Simulation summary

NbWS₃Se (P3m1), neutral S vacancy (V_S) (site 3 of 3), 24-atom cell, from the pure elements
functional: rev-vdW-DF2
formation energy: 3.74 eV

Zn₂SnGeO₆ (R3), neutral Sn vacancy (V_Sn), 40-atom cell, from the pure elements
functional: MACE-MPA-0+D3(BJ) (machine-learned potential)
formation energy: 8.95 eV

zinc blende GaAs (F4̄3m), neutral As vacancy (V_As), 32-atom cell, As-rich
functional: DFT (LDA)
formation energy: 3.41 eV

tetragonal HfO₂, neutral Hf vacancy (V_Hf), under +1% of biaxial strain in the (001) plane, 24-atom cell, Hf-rich
functional: DFT (LDA)
remark: doubtful: it includes the strain energy of another functional's geometry
formation energy: 17.49 eV

IrCuAl₄ intermetallic (I422), neutral O interstitial (Oᵢ), 24-atom cell, from the pure elements
functional: SCAN
remark: doubtful: it includes the strain energy of another functional's geometry
formation energy: -4.24 eV

Al₃BN₄ (Cmc2₁), neutral Cu interstitial (Cuᵢ), 32-atom cell, from the pure elements
functional: r2SCAN+D3(BJ)
remark: doubtful: it includes the strain energy of another functional's geometry
formation energy: 6.48 eV

6H-GeC, neutral C-on-Ge antisite defect (C_Ge) (site 1 of 3), 36-atom cell, C-rich
functional: PET-OMAD-S (machine-learned potential)
formation energy: 3.19 eV

ZrTi₇N₄ (zirconium titanium nitride) (Amm2), neutral Ti vacancy (V_Ti) (site 3 of 4), 24-atom cell, from the pure elements
functional: DFT (r2SCAN)
formation energy: 3.89 eV

PtMoTe4 (P-6m2), neutral Pt-on-Te antisite (next to 3 Mo), 24-atom cell, from the pure elements
functional: PET-OMat-S (machine-learned potential)
remark: doubtful: it includes the strain energy of another functional's geometry
formation energy: 1.79 eV

Ta₂NbC₃ (tantalum niobium carbide) (P3̄m1), neutral Nb vacancy (V_Nb), 24-atom cell, from the pure elements
functional: DFT-PBEsol
formation energy: 4.75 eV

La₂FeAlO₆ (lanthanum iron aluminum oxide) (R3̄), neutral Al vacancy (V_Al), 40-atom cell, from the pure elements
functional: DFT (LDA)
remark: doubtful: it includes the strain energy of another functional's geometry
formation energy: 6.93 eV

Hf₃TiO₈ (hafnium titanium oxide) (I4̄2m), neutral Hf vacancy (V_Hf) (8-fold site), 24-atom cell, from the pure elements
functional: DFT (LDA)
remark: doubtful: it includes the strain energy of another functional's geometry
formation energy: 17.64 eV

Sb₂SeTe₂ (P1), neutral Te vacancy (V_Te) (site 1 of 4), 30-atom cell, from the pure elements
functional: DFT-PBE
formation energy: 1.21 eV

rhombohedral Sb₂Se₃, neutral Se vacancy (V_Se) (3-fold site), 35-atom cell, Se-rich
functional: PBE+D3
remark: doubtful: it includes the strain energy of another functional's geometry
formation energy: 1.49 eV

K₂WO₄ (potassium tungsten oxide) (C2/m), neutral W vacancy (V_W), 28-atom cell, from the pure elements
functional: r2SCAN+D3(BJ)
remark: doubtful: it includes the strain energy of another functional's geometry
formation energy: 16.70 eV

kyanite (Al2SiO5) (P-1), neutral O vacancy (site 5 of 10), 32-atom cell, from the pure elements
functional: r2SCAN+rVV10
remark: doubtful: it includes the strain energy of another functional's geometry
formation energy: 7.62 eV